crystal & system & functional & remark & log10 of the uptake rate on Ru(0001) over that on SiO2 (150 °C) & log10 of the uptake rate on Ru(0001) over that on SiO2 (250 °C) & log10 of the uptake rate on Ru(0001) over that on SiO2 (350 °C) \\
\hline
clean Ru(0001) vs. amorphous SiO2 with 4.1 OH/nm² & initial uptake of dicarbonyl(cyclopentadienyl)(ethyl)ruthenium after the inhibitor acetylacetone (enol) (100 Pa; a full layer wherever it stays), precursor pressure at the surface 10 Pa & transition-state theory on optB88-vdW//r2SCAN+rVV10 (no better than guessing on published processes) & r2SCAN+rVV10 missed its lab check on sticking probabilities; first steps on ideal surfaces, not a film's selectivity; one patch of a glass that a learned potential made; the slab has a lower form; this approach missed its lab check on selectivity; uptake on Ru(0001) may be too high; uptake on SiO2 is rough & -6.6 & -5.7 & -5.1 \\